zinc-blende GeSi [F-43m], Ta on Ge's site | DFT-HSE06 (remark: spin-orbit coupling matters here, and is left out; less sure for a partly filled d or f shell) | acceptor ionization energy (0/−1) 0.55 eV | acceptor level (0/−1) below Ec 0.55 eV
wurtzite BeO [P63mc], C on O's site | G₀W₀@r2SCAN + r2SCAN relaxation energies (remark: an unsure finite-size correction; the host's gap may be too narrow; not converged with the cell's size; not checked against measurements) | transition level (+4/+3) above Ev 2.50 eV
wurtzite aluminum nitride [P63mc], Pd atom occupying an Al lattice site (PdAl) | DD-RSH-CAM (remark: less sure for a partly filled d or f shell) | double donor level (+2/+1) above Ev 0.54 eV | double donor level (+2/+1) below Ec 5.86 eV | donor level (+1/0) above Ev 1.46 eV | donor ionization energy (+1/0) 4.94 eV | acceptor ionization energy (0/−1) 2.97 eV | acceptor level (0/−1) below Ec 3.43 eV
WO3 [P21/c], interstitial N | G₀W₀@r2SCAN + r2SCAN relaxation energies (remark: a lower state may be missing; the host's gap is unsure; not converged with the cell's size; not checked against measurements) | donor level (+1/0) above Ev 2.67 eV
beta-silicon nitride [P63/m], Fe at an interstitial site (Fe_i), net spin 3 μB at charge -1 and 2 μB at charge -2, in a metastable form at charge -2 | DFT-r2SCAN (remark: this method missed its lab check) | double acceptor level (−1/−2) above Ev 4.21 eV | double acceptor level (−1/−2) below Ec 0.78 eV
LiNbO3-type lithium tantalate, La atom occupying a Ta lattice site (LaTa) | DD-RSH-CAM (remark: less sure for a partly filled d or f shell) | transition level (+4/+2) above Ev 2.07 eV | transition level (+4/+2) below Ec 4.55 eV | transition level (+2/−2) above Ev 2.31 eV | transition level (+2/−2) below Ec 4.31 eV
P_Se defect in a free-standing 2H-MoSe2 monolayer | DFT-HSE06 (remark: the carrier is lower when delocalised; such values missed their lab check) | donor level (+1/0) above Ev -0.34 eV | donor ionization energy (+1/0) 2.31 eV | charge-state transition energy E(+1/0) on the absolute vacuum scale -6.06 eV
β-gallium(III) oxide [C2/m], Zn atom occupying a Ga lattice site (ZnGa), in its lowest form at each charge | DD-r2SCAN (remark: its two charges lie on unlike sites or axes; not checked against measurements) | acceptor ionization energy (0/−1) 1.74 eV | pressure derivative of the (0/-1) level position above the valence-band maximum 2 meV/GPa | linear pressure coefficient of E_CBM − ε(0/-1) 43 meV/GPa [expt.: Ga2O3 (β, C2/m): defect level above the valence band 0.79 eV (film, for Zn, deep acceptor, Zn on Ga site, Mg-Zn co-doped, optical absorption)]